Calculated properties

Formula  Symmetry  Case  Theory  Result
rhombohedral SiGe3  No. 160  +3% equibiaxial strain in (0001)  rev-vdW-DF2  cell volume per atom 24.2 Å³/atom
Sr2Ag  I4/mcm  -  HSE06  formation energy -0.16 eV/atom